Computed values

Task: estimate the HSE06 result for monoclinic Al₂YBiO₆ (aluminum yttrium bismuth oxide) (#8) (remark: doubtful: the cell and its end members may not have kept one structure).
Answer: alloy formation enthalpy from the C2/m parent compounds AlBiO₃ and AlYO₃ 41.63 meV atom⁻¹